Crystal; Symmetry; Case; Theory; Remark; Average displacement of first-nearest-neighbor atoms away from the defect site [Å]; Largest host-atom relaxation distance [Å]
hexagonal HfZrCTe; P6_3mc; neutral Te vacancy (V_Te), supercell size: 32 atoms; r²SCAN; -; -0.006; 0.048
tetragonal SrCuGa6; P4/mmm; neutral Ga vacancy (V_Ga) (next to 5 Ga), supercell size: 32 atoms; r²SCAN; -; -0.205; 0.227
Hf4InGeN2; P-6m2; neutral N vacancy, 32-atom cell; r²SCAN; -; 0.016; 0.047
YNi3Si2; P63/mmc; neutral Y vacancy, 36-atom cell; r²SCAN; -; -0.026; 0.097
Ba5As2; P-1; neutral Ba vacancy (3-fold site), 28-atom cell; r²SCAN; -; 0.287; 0.568
Li2MgCdBi2; P-4m2; neutral Bi vacancy, 24-atom cell; r²SCAN; -; -0.063; 0.529
RbKSc2S4; P-6m2; neutral S vacancy (site 1 of 2), 32-atom cell; r²SCAN; -; 0.052; 0.052
tetragonal CaAuBi2; P4/nmm; neutral Au vacancy (V_Au), supercell size: 32 atoms; r²SCAN; -; -0.049; 0.084
Cr2TiW2N5; P3m1; neutral W vacancy (site 1 of 2), 40-atom cell; r²SCAN; -; 0.067; 0.417
monoclinic NaGaAs; C2/m; neutral Na vacancy (V_Na), supercell size: 36 atoms; r²SCAN; -; 0.027; 0.132
Zr4Co7Ge3Si3; R3m; neutral Co vacancy (6-fold site), 34-atom cell; r²SCAN; -; 0.035; 0.063
InGa2N2As; P3m1; neutral N vacancy (next to 4 Ga), 48-atom cell; r²SCAN; -; -0.172; 0.940
trigonal HfSiC2; P3m1; neutral Si-on-Hf antisite (Si_Hf) (site 3 of 4), supercell size: 48 atoms; r²SCAN; -; -0.210; 0.309
orthorhombic V3WMn4; Pmmm; neutral Mn-on-vanadium antisite (Mn_V) (8-fold site), supercell size: 32 atoms; r²SCAN; doubtful; 0.049; 0.052
cubic NbIrCo4; F-43m; neutral Ir-on-Co antisite (Ir_Co), supercell size: 24 atoms; r²SCAN; -; 0.067; 0.087
Y2TaPt9; P4/mmm; neutral Pt vacancy (site 2 of 4), 24-atom cell; r²SCAN; -; -0.023; 0.124
tetragonal MgRu2Sn2; P4/mbm; neutral Ru vacancy (V_Ru), supercell size: 30 atoms; r²SCAN; -; 0.000; 0.114
cubic ScHfCo4; F-43m; neutral Hf vacancy (V_Hf), supercell size: 24 atoms; r²SCAN; -; -0.054; 0.534
hcp elemental barium; P6_3/mmc; neutral vacancy (V_Ba), supercell size: 36 atoms; r²SCAN; -; -0.039; 0.048
hexagonal Mg14NbBi; P-6m2; neutral Mg vacancy (V_Mg) (next to 12 Mg), supercell size: 48 atoms; r²SCAN; -; -0.027; 0.064
alpha-SrGeP2O8; -; neutral P vacancy (V_P), supercell size: 48 atoms; HSE06; -; -0.315; 1.511
trigonal HfZrCS; P-3m1; neutral S vacancy (V_S), supercell size: 32 atoms; r²SCAN; -; 0.000; 0.027
ZrCo4Au; F-43m; neutral Au vacancy, 24-atom cell; r²SCAN; -; -0.008; 0.039
trigonal In3AlP2As2; P3m1; neutral P-on-Al antisite (P_Al), supercell size: 32 atoms; r²SCAN; -; 0.033; 0.134